DFT results

## B4 zinc oxide, V(Zn), charge 0, spin 1, about Cs symmetry, nucleus: Zn with 4 O at 1.94 to 2.00 Å, 2.0 Å from the atom with the most spin, mean of 2 alike, the lower in isotropic coupling's size of 2 such
hybrid DFT (HSE06) results
⁶⁷Zn quadrupolar coupling constant C_Q: 17.2 MHz
EFG asymmetry parameter η: 0.45
∫(ρ↑ − ρ↓) dV over the atom's Voronoi cell: 0.004 electrons
site-projected net spin of s character (PAW sphere): -0.004 electrons
net p-electron spin within the atom's projector augmented-wave sphere: -0.006 electrons
integrated d spin density inside the atomic PAW sphere: 0.015 electrons

## wurtzite gallium nitride, Ti(i), charge +1, spin 3/2, about C3v symmetry, nucleus: Ga with 4 N at 1.92 to 2.04 Å and 1 Ti at 2.56 Å, 2.56 Å from the atom with the most spin, mean of 3 alike
r2SCAN on HSE06 geometries results
remark: the ground state is unsure; the isotropic part lacks core polarization; in a test radical the isotropic part was over 25% off the all-electron value
isotropic hf interaction constant a of ⁶⁹Ga: -9.77 MHz
b(⁶⁹Ga) (axial hf term, A∥ = a + 2b): 3.02 MHz

## 2H-tungsten diselenide, F(Se), best-case growth conditions for incorporation, μ_F = -3.4 eV and μ_Se = -0.92 eV with the elemental standard states as zero
r2SCAN+rVV10 with HSE06 band edges results
remark: not checked against measurements
formation energy at the VBM for charge state +1: 1.21 eV
formation energy at the VBM for charge state 0: 2.07 eV
formation energy at the VBM for charge state -1: 3.42 eV
formation energy for E_F in the middle of the band gap: 1.96 eV

## amorphous In-Ga-Zn oxide (In:Ga:Zn = 1:3:6), Zn atom (neighbours O at 1.87, 1.96, 2.01 and 2.08 Å; nearest metal Zn at 2.93 Å; 3.71 Å from the defect) at interstitial H (charge 0; as H on metal; nearest metals Zn at 1.7 Å, Zn at 1.7 Å, Zn at 2.8 Å, Zn at 3.0 Å and Zn at 3.1 Å)
LAK on r2SCAN geometries results
remark: a learned potential made the glass; the structure isn't a minimum in HSE06; the isotropic part lacks core polarization; this form is never the stable one in HSE06
Fermi contact term a_iso for ⁶⁷Zn: -8.9 MHz
⁶⁷Zn hyperfine principal value (smallest in magnitude): -7.9 MHz
intermediate-magnitude principal value of the ⁶⁷Zn hyperfine tensor: -8.8 MHz
⁶⁷Zn hyperfine tensor eigenvalue of greatest magnitude: -10.0 MHz

## gaseous NiMe2, name: dimethylnickel
binary-encounter-Bethe (BEB) theory on Hartree-Fock orbitals with an ωB97M-V threshold results
remark: not checked against measurements; its ionization threshold is unsure; Hartree-Fock's electronic state may differ from DFT's; a ground state's spin is unsure
k_iz (Maxwellian, T_e = 2 eV): 2.7e-16 m³/s
k_iz (Maxwellian, T_e = 3 eV): 2e-15 m³/s
k_iz (Maxwellian, T_e = 5 eV): 1.3e-14 m³/s
k_iz (Maxwellian, T_e = 10 eV): 6.5e-14 m³/s

## InGaZnO4 quenched into the amorphous state at 270 K ps⁻¹, O atom (bonded to 1 In and 3 Zn; 3.89 Å from the defect) at an O vacancy holding one H (charge +1; as H on metal; the missing O was bonded to 1 In, 1 Ga and 1 Zn; nearest metals Ga at 2.0 Å, In at 2.1 Å, Zn at 2.7 Å, In at 3.1 Å and Ga at 3.4 Å)
DFT (r2SCAN) results
remark: not checked against measurements; a learned potential made the glass; without the cell's charged background, about 0.2 eV higher per unit of positive charge; with the core hole its sign may differ
initial-state O 1s binding energy relative to the average for oxygen in the defect-free film: 0.27 eV
O 1s BE shift (initial state only, same atom, defective minus pristine): 0.02 eV

## bare W(110), reaction SiMe3Cl → C3H8ClSi* + H* (by C-H scission; SiMe3Cl = chlorotrimethylsilane), 1.13 nm² cell, gas at 10 Pa
transition-state theory on r2SCAN+rVV10 results
remark: this method missed its lab check on sticking probabilities; assumes that the H is carried off; with estimated vibrations
common logarithm of the net per-site reaction rate in s⁻¹ at 150 °C, competition from other reactions ignored: 3.9
common logarithm of the net per-site reaction rate in s⁻¹ at 250 °C, competition from other reactions ignored: 3.3
common logarithm of the net per-site reaction rate in s⁻¹ at 350 °C, competition from other reactions ignored: 2.9
common logarithm of the net per-site reaction rate in s⁻¹ at 450 °C, competition from other reactions ignored: 2.6

## OH-terminated amorphous SiO2 (4.1 OH nm⁻²), N atom (in C4H13N2Si; bonded to 2 C and Si; accepting an H bond from O) of the adsorbed product of the step O-H* + SiH(NMe2)3 → O-SiH(NMe2)2* + HNMe2, at a coverage of 0.69/nm²
PBEsol ΔSCF on r2SCAN+rVV10 geometries results
remark: its lab check passed, but had no case like this; one small patch, and a learned potential made the glass; the surface is metastable, as it has a lower form; the product may have lower forms
N 1s binding energy (referenced to the vacuum level of the adsorbate-free surface, calibrated to one measured line): 404.73 eV

## amorphous MoO3 with 4.1 OH/nm² (model of the native oxide on Mo), reaction O-H* + HfCl4 → O-HfCl3* + HCl at a full inhibitor layer of butanethiol (bound by BuSH + OH* → C4H9S* + H2O; 4.1 per nm²), less one molecule per cell,, A = 1.46 nm² per cell
HSE06-D3(BJ)//r2SCAN+rVV10 results
remark: not checked against measurements; from a constrained structure, not a true saddle; one patch of a glass that a learned potential made; the products lie above the transition state
TS energy relative to separated reactants: -0.71 eV
shift of the transition-state energy by the inhibitor, inhibited less uninhibited surface, each at its best site: -0.20 eV

## SiH3(NMe2) adsorbed on Si(100)-(2×1), with one Cl on each dimer atom, molecular adsorption, coverage 0.85 nm⁻²
r2SCAN+rVV10 results
remark: not checked against measurements
E_ads (negative for stable adsorption): -0.31 eV

## CBrI⁺ + Cl + 2e⁻ channel in electron ionization of gaseous CClBrI
PBE0-D3(BJ)//ωB97X-D3(BJ) results
remark: not checked against measurements
thermodynamic threshold energy at 0 K: 11.53 eV

## Ru (0001), bare, reaction HfCp(NMe2)3 → C11H22HfN3* + H* (by C-H scission; HfCp(NMe2)3 = (cyclopentadienyl)tris(dimethylamido)hafnium) at a full inhibitor layer of 1,3-dimethylimidazol-2-ylidene (bound by IMe → C5H7N2* + ½ H2; 3.8 per nm²), less one molecule per cell,, A = 1.57 nm² per cell
r2SCAN+rVV10 results
reacting C-H distance at the transition state: 1.88 Å
reacting H-Ru distance at the transition state: 1.79 Å
reacting C-Ru distance at the transition state: 3.40 Å